{"formula": "Ca2Pt", "sg": "Fm-3m, No. 225", "xc": "DFT (r2SCAN)", "E_f [eV/atom]": -0.80}